Bi2InSr (P4/mmm), point defect O_i×, 32-atom cell, from the pure elements by r2SCAN+D4 -> formation energy -2.27 eV
Ag7Pt3(110) (Pmm2), 6.9 Å film by DFT (PBEsol) -> work function 4.98 eV
Cu2YbSi2, thin film exposing the (100) face, about 8 Å thick, with Pt for the outermost Cu by DFT (PBEsol) -> mean distance to the nearest neighbour 2.464 Å, height between the outermost atoms 6.577 Å, distance from a replaced site to the nearest atom of the rest of the film 2.333 Å
B3 AlP by DFT-LDA -> volume 20.1 Å³ per atom
LaPd4Zn7Ga (Cm), close pair by HSEsol (remark: doubtful: it includes the strain energy of another functional's geometry) -> interaction energy of the pair (negative for attraction) -0.089 eV
Al5Sc4Mg(101) (P4/mmm), 9.3 Å film by HSE06 hybrid DFT -> density of states within about 0.2 eV of the Fermi level 0.532 states/eV per atom
rock-salt ZrC by r2SCAN+SOC -> density of states within about 0.4 eV of the Fermi level 0.134 states/eV per atom
Hf3ZrS6Se2 (P3m1) by r2SCAN+D3(BJ) -> lattice constant a 3.669 Å, lattice constant c 23.82 Å
Al2Mn4TiTa (P4/mmm) by r2SCAN meta-GGA (remark: doubtful) -> magnetic moment 1.18 μB per atom
CaRhSi (P4/nmm) by DFT-LDA -> density of states within about 0.2 eV of the Fermi level 0.483 states/eV per atom
Nb3MoS7Se (R3m), neutral S vacancy (site 7 of 7), 36-atom cell by r2SCAN+SOC -> density of states within about 0.4 eV of the Fermi level 0.485 states/eV per atom
In4GaP2Sb3 (P1), Zn substituting for In (site 1 of 4), 1 in 16 by r2SCAN meta-GGA -> lattice constant a 4.339 Å, lattice constant b 6.181 Å, lattice constant c 11.60 Å, mean distance from the doped site to its 4 nearest neighbours 2.498 Å, change in volume per atom -1.501 %